Simulation summary

r2SCAN meta-GGA gives Ag2PbS2 (I4_1/amd, No. 141) a direction-averaged hole mass m_h (harmonic mean) of 0.313 mₑ.

EAM (force field) gives TaMo8 (I4/mmm) (+1.5% biaxial strain in the (100) plane) an E_strain of 10.06 meV atom⁻¹ and a mean in-plane stress σ_∥ (positive = tensile) of 6.673 GPa.

HSE06 hybrid DFT predicts that mercuric telluride (HgTe) (P6_3/mmc, No. 194) (P = 1 GPa) (remark: doubtful: it relaxed to a cell whose proportions differ from the given one's by over 8%) has a computed electronic band gap of 0.00 eV. As measured, HgTe (zincblende, F-43m) at ambient pressure has a band gap of 0.0 eV (298 K, zero-gap, direct).

DFT-LDA gives RuCu2 (P-3m1) a computed electronic band gap of 0.00 eV.

WC predicts that In2YLaO6 (P4/mmm, No. 123) (remark: doubtful: it includes the strain energy of another functional's geometry) has an E_form of -2.13 eV/atom.

HSE06 hybrid DFT gives Zn3Be3Se5Te (P3m1, No. 156) a computed electronic band gap of 1.84 eV.

DFT (PBEsol) gives Cu3Co4 (R-3m, No. 166) an a of 2.471 angstrom, a length of lattice vector c of 42.86 angstrom, a ρ of 9.371 g cm⁻³ and a mean distance to the closest neighbouring atom of 2.423 angstrom.

r2SCAN meta-GGA predicts that PbLu3C (Pm-3m, No. 221) (same cell size and shape as Lu3SnC) has a mean distance to the closest neighbouring atom of 2.565 angstrom and a mean distance d_avg of the 12 nearest atoms from the Pb site of 3.351 angstrom.

DFT (PBEsol) predicts that SnTi2 (P6_3/mmc, No. 194) (under uniaxial strain of -3% in the [11-20] direction) has a density of states within about 0.2 eV of the Fermi energy of 0.648 states/eV per atom, an E_strain of 8.313 meV atom⁻¹ and an applied uniaxial stress (σ > 0 for tension) of -4.834 GPa.

PBEsol+D3 predicts that CuK4RbSb2 (R-3m, No. 166) has a conduction-band effective mass of 0.19 mₑ.

DFT (PBEsol) gives HfNb3CN2 (Imm2) an E_form of -1.13 eV/atom.

r2SCAN meta-GGA predicts that SnTi5 (Cmmm, No. 65) has an a of 4.059 angstrom, a unit cell dimension b of 13.17 angstrom, a length of lattice vector c of 3.994 angstrom, a ρ of 5.569 g cm⁻³ and a mean distance to the closest neighbouring atom of 2.847 angstrom.

revTPSS gives AlGaMgSe2STe (P1, No. 1) a computed min. direct gap of 2.247 eV.

DFT (PBEsol) gives BiNiPbF (P4/nmm, No. 129) (under uniaxial strain of +1.5% in the [001] direction) (remark: doubtful: the k-mesh, or the interpolation on it, may be too coarse) a density of states within about 0.2 eV of the Fermi energy of 0.610 states/eV per atom.

r2SCAN meta-GGA gives Pt5Al (P4/mmm) (remark: without LO-TO splitting) a highest-frequency Γ mode without LO–TO splitting of 351 cm-1.

DD-r2SCANH predicts that LiNa2SbSe4 (I-4, No. 82) has a computed electronic band gap of 3.07 eV.